Simulation summary

Calculations on Ga2GeBi [I-42d] with r²SCAN+rVV10 (remark: metallic, and in good metals electrons carry most of the heat) yield a bulk/shear modulus ratio of 5.60, a longitudinal wave speed cL of 3.17 km/s, a speed of sound (transverse waves) of 1.20 km/s, a Debye velocity of 1.37 km/s, a TD of 136 K and a minimum lattice thermal conductivity of 0.35 W/(m·K). Calculations on AgInO8S2 [R-3] with r2SCAN yield a bulk/shear modulus ratio of 1.84, a longitudinal wave speed cL of 4.07 km/s, a speed of sound (transverse waves) of 2.29 km/s, a Debye velocity of 2.54 km/s, a TD of 328 K and a minimum lattice thermal conductivity of 0.90 W/(m·K). Calculations on intermetallic Tb6Mn23 [Fm-3m] with r2SCAN (remark: metallic, and in good metals electrons carry most of the heat) yield a bulk/shear modulus ratio of 1.16, a longitudinal wave speed cL of 4.52 km/s, a speed of sound (transverse waves) of 2.86 km/s, a Debye velocity of 3.15 km/s, a TD of 359 K and a minimum lattice thermal conductivity of 0.83 W/(m·K). Calculations on TiPd8Cu2 [C2/m] with r2SCAN (remark: metallic, and in good metals electrons carry most of the heat) yield a bulk/shear modulus ratio of 3.11, a longitudinal wave speed cL of 4.90 km/s, a speed of sound (transverse waves) of 2.32 km/s, a Debye velocity of 2.61 km/s, a TD of 321 K and a minimum lattice thermal conductivity of 0.90 W/(m·K). With r2SCAN, we obtain for AsB2InNb4 [P-6m2] (remark: metallic, and in good metals electrons carry most of the heat) a bulk/shear modulus ratio of 1.60, a longitudinal wave speed cL of 6.32 km/s, a speed of sound (transverse waves) of 3.69 km/s, a Debye velocity of 4.09 km/s, a TD of 486 K and a minimum lattice thermal conductivity of 1.2 W/(m·K). With r2SCAN, we obtain for intermetallic Ca4LaMg5 [P4/mmm] (remark: metallic, and in good metals electrons carry most of the heat) a bulk/shear modulus ratio of 1.75, a longitudinal wave speed cL of 4.69 km/s, a speed of sound (transverse waves) of 2.67 km/s, a Debye velocity of 2.97 km/s, a TD of 280 K and a minimum lattice thermal conductivity of 0.56 W/(m·K). Calculations on magnesium manganese telluride (MgMnTe2) [R3m] with r²SCAN+rVV10 yield a bulk/shear modulus ratio of 3.27, a longitudinal wave speed cL of 3.64 km/s, a speed of sound (transverse waves) of 1.70 km/s, a Debye velocity of 1.91 km/s, a TD of 179 K and a minimum lattice thermal conductivity of 0.39 W/(m·K). Calculations on cubic perovskite CsHgF3 [Pm-3m] with r2SCAN yield a bulk/shear modulus ratio of 3.17, a longitudinal wave speed cL of 3.57 km/s, a speed of sound (transverse waves) of 1.68 km/s, a Debye velocity of 1.89 km/s, a TD of 210 K and a minimum lattice thermal conductivity of 0.54 W/(m·K). Calculations on BaNiO6SrW [F-43m] with r²SCAN+U yield a bulk/shear modulus ratio of 1.86, a longitudinal wave speed cL of 5.93 km/s, a speed of sound (transverse waves) of 3.32 km/s, a Debye velocity of 3.70 km/s, a TD of 471 K and a minimum lattice thermal conductivity of 1.3 W/(m·K). With r2SCAN, we obtain for terbium manganese carbide (Tb10Mn13C18) [I-43m] (remark: metallic, and in good metals electrons carry most of the heat) a bulk/shear modulus ratio of 1.46, a longitudinal wave speed cL of 5.89 km/s, a speed of sound (transverse waves) of 3.52 km/s, a Debye velocity of 3.90 km/s, a TD of 495 K and a minimum lattice thermal conductivity of 1.3 W/(m·K). With r²SCAN+rVV10, we obtain for C7H13N3 [P-1] a bulk/shear modulus ratio of 1.84, a longitudinal wave speed cL of 3.81 km/s, a speed of sound (transverse waves) of 2.14 km/s, a Debye velocity of 2.38 km/s, a TD of 362 K and a minimum lattice thermal conductivity of 1.2 W/(m·K). With r2SCAN, we obtain for vanadium aluminum carbide (V3Al2C) [P4132] (remark: metallic, and in good metals electrons carry most of the heat) a bulk/shear modulus ratio of 1.53, a longitudinal wave speed cL of 8.68 km/s, a speed of sound (transverse waves) of 5.13 km/s, a Debye velocity of 5.69 km/s, a TD of 736 K and a minimum lattice thermal conductivity of 2.0 W/(m·K). Calculations on intermetallic La3Rh [Pnma] with r2SCAN (remark: metallic, and in good metals electrons carry most of the heat) yield a bulk/shear modulus ratio of 2.47, a longitudinal wave speed cL of 2.81 km/s, a speed of sound (transverse waves) of 1.44 km/s, a Debye velocity of 1.61 km/s, a TD of 152 K and a minimum lattice thermal conductivity of 0.32 W/(m·K). Calculations on ordered Sn0.5Ge0.5Se [P21/m] with r²SCAN+rVV10 yield a bulk/shear modulus ratio of 1.50, a longitudinal wave speed cL of 3.12 km/s, a speed of sound (transverse waves) of 1.85 km/s, a Debye velocity of 2.05 km/s, a TD of 207 K and a minimum lattice thermal conductivity of 0.44 W/(m·K). With r2SCAN, we obtain for Pd4Zn3Si [I4/mmm] (remark: metallic, and in good metals electrons carry most of the heat) a bulk/shear modulus ratio of 5.32, a longitudinal wave speed cL of 4.60 km/s, a speed of sound (transverse waves) of 1.78 km/s, a Debye velocity of 2.02 km/s, a TD of 251 K and a minimum lattice thermal conductivity of 0.79 W/(m·K). With r²SCAN+rVV10, we obtain for AsTeY [Pnma] a bulk/shear modulus ratio of 1.55, a longitudinal wave speed cL of 4.33 km/s, a speed of sound (transverse waves) of 2.55 km/s, a Debye velocity of 2.83 km/s, a TD of 287 K and a minimum lattice thermal conductivity of 0.61 W/(m·K).